Simulation summary

K4BeP2 (R-3m), Cu on Be's site, in the growth that favours it most
functional: r2SCAN+rVV10 with HSE06 band edges
remark: further charges may be stable
defect formation energy E^f for a mid-gap Fermi level: 0.18 eV